monoclinic Mg₅Se₂Te₃(100) (C2/m, monoclinic) (13.7 Å thick) was studied in r2SCAN meta-GGA, where its ionization potential (IP) equals 5.42 eV.

Within GGA-PBE, tetragonal BaTeO₄ (I4₁/a, tetragonal) is found to have a calculated energy gap of 2.66 eV.

Experiment gives bulk HgS (P3121) a band gap of 2.0 eV (red form). Within HSE06 hybrid DFT, wurtzite HgS(112̄0) (P6₃mc, hexagonal) (4.2 Å thick) is found to have a calculated minimum vertical band gap of 2.404 eV.

Within PET-OMAD-S (machine-learned potential), B2 TiOs(110) (8.7 Å thick) is found to have a surface energy σ of 2.90 J m-2.

A two-dimensional (2D) nanosheet of hexagonal InTe (P6̄m2, hexagonal) (N = 3 layers) was studied in DFT-LDA, where its electron affinity equals 4.41 eV.

Within GGA-PBEsol, orthorhombic In(001) (Cmce, orthorhombic) (5.1 Å thick) is found to have an average nearest-neighbour interatomic distance of 2.826 Å, a slab thickness between the outermost nuclei of 2.627 Å and a closest atom–atom distance of 2.826 Å.

Within GGA-PBE, In5As2Sb3 (Cm) is found to have a unit-cell parameter a of 7.913 Å, a lattice parameter b of 4.572 Å and a unit cell dimension c of 18.84 Å.

The point defect O_N in tetragonal Ga₂NP (P4̄m2, tetragonal) (site fraction 1/8) was studied in PBE+D4 (remark: doubtful: it includes the strain energy of another functional's geometry), where its substitution energy E_sub equals -1.77 eV.

When Co (phase not stated) is measured, the mean surface energy is 2.282 J/m² (high temperature, printed temperature unit doubtful). dhcp Co(0001) (13.9 Å thick) was studied in GGA-PBE (remark: doubtful: it includes the strain energy of another functional's geometry), where its surface energy σ equals 2.08 J m-2.

Within GGA-PBEsol, tetragonal HfSi₄C₅(100) (I4̄, tetragonal) (3.5 Å thick) is found to have a surface energy σ of 2.67 J m-2.

The point defect Ga_Ge (site 1 of 2) in R8 Ge (site fraction 1/32) was studied in optB86b-vdW (remark: doubtful: it includes the strain energy of another functional's geometry), where its substitution energy E_sub equals 0.06 eV.

Within PET-OMAD-S (machine-learned potential), orthorhombic NbWCSi (Pmm2, orthorhombic) is found to have a formation energy of -0.14 eV per atom.